Compound & System & Functional & Remark & pre-modification ⟨ICOHP(O–Hf)⟩ over unbroken backbonds of outward-displaced surface O coordinated by 2 added H [eV] & Bond-averaged ICOHP after modification between a lifted surface O bound to 2 added H and the Hf neighbours to which it is still back-bonded [eV] \\
\hline
fluorinated HfO2(-111) (monoclinic, rearranged, with F) + 1.5 adsorbed HF per nm² & periodic surface cell, 1.31 nm² in area & r2SCAN+rVV10 & a rebuilt layer, which a real surface needn't reach; from a provisional projection & -6.22 & -3.75 \\